{"formula": "Y2Co2Ru", "sg": "C2/c", "xc": "DFT (r2SCAN)", "remark": "metallic, and in good metals electrons carry most of the heat", "bulk over shear modulus": 2.99, "longitudinal sound speed [km/s]": 4.49, "transverse sound speed [km/s]": 2.16, "mean sound speed [km/s]": 2.43, "Debye temperature [K]": 274, "minimum lattice thermal conductivity [W/(m K)]": 0.70}